Computed values

According to DD-RSH-CAM, the Agᵢ defect in Ge₄SeS₃ (P1̄) (ordered alloy) has a distance between Ag and its nearest neighbor Ge in the +1 charge state of 2.49 Å and a distance between Ag and its nearest neighbor Ge in the -1 charge state of 2.50 Å.